amorphous SiO2 with 4.1 OH per nm², reaction C10H23OSi* + H* → C10H24OSi at a full inhibitor layer of (dimethylamino)dimethyl(octyl)silane (bound by SiMe2(nOct)(NMe2) + H* → SiC10H23* + C2H7N; 2.8 per nm²), 1.45 nm² cell / transition-state theory on ωB97M-V//r2SCAN+rVV10 (remark: r2SCAN+rVV10 missed its lab check on layers' densities and losses; one patch of a glass that a learned potential made; the slab has a lower form; with estimated vibrations) / −k_B d ln k_des/d(1/T) of the gaseous product at 250 °C: 1.21 eV / log10 of the desorption rate constant of the gaseous product in s⁻¹ at 250 °C: 7.8
bare Cu(111) surface, reaction C4H11O3Si* + H2 → Si(nBu)(OH)3 + H* at a full inhibitor layer of butyltrihydroxysilane (bound by Si(nBu)(OH)3 → SiC4H11O3* + ½ H2; 5.4 per nm²), cell footprint 1.48 nm², gas pressure set to 10 Pa / transition-state theory on rev-vdW-DF2//r2SCAN+rVV10 (remark: r2SCAN+rVV10 missed its lab check on layers' densities and losses; may be too slow, as its settled product isn't used; other bonds change too; the reference surface relaxed to a lower form) / −k_B d ln k_des/d(1/T) of the gaseous product at 250 °C: 1.10 eV / log10 of the desorption rate constant of the gaseous product in s⁻¹ at 250 °C: 11.5
OH-terminated amorphous HfO2 (6.7 OH nm⁻²), reaction O-H* + HfCp(OMe)3 → O-Hf(C5H5)(OMe)2* + MeOH (HfCp(OMe)3 = (cyclopentadienyl)trimethoxohafnium) at a full inhibitor layer of aniline (bound by aniline + OH* → C6H6N* + H2O; 4.2 per nm²), less one molecule per cell,, cell footprint 1.19 nm², gas pressure set to 10 Pa / transition-state theory on r2SCAN+rVV10 (remark: not checked against measurements; one patch of a glass that a learned potential made; with estimated vibrations) / −k_B d ln k_des/d(1/T) of the gaseous product at 250 °C: 0.57 eV / log10 of the prefactor of desorption of the gaseous product in s⁻¹ at 250 °C: 17.0 / log10 of the desorption rate constant of the gaseous product in s⁻¹ at 250 °C: 11.5
AlN(0001), with NH2 on three in four of the top Al atoms and NH3 on the rest, carrying the product of N-H* + Ru(cymene)(chd) → N-Ru(cymene)(chd·H)*, reaction Ru(cymene)(chd·H)* + H2 → Ru(chd·H)(H2)* + cymene (with the co-reactant's H-H bond parted), cell footprint 1.00 nm², gas pressure set to 10 Pa / transition-state theory on r2SCAN+rVV10 (remark: not checked against measurements; the polar slab has an unscreened field; the precursor's own reaction is doubtful; the reference surface relaxed to a lower form) / −k_B d ln k_des/d(1/T) of the gaseous product at 250 °C: 0.58 eV / log10 of the prefactor of desorption of the gaseous product in s⁻¹ at 250 °C: 17.4 / log10 of the desorption rate constant of the gaseous product in s⁻¹ at 250 °C: 11.8